Sc at the Σ11 (113)[1-10] symmetric tilt grain boundary in fcc Rh, 1.19 solute atoms per nm² by r2SCAN meta-GGA (remark: this method missed its lab check) => segregation energy from its most stable site in bulk Rh (negative if bound) (most stable site) -0.24 eV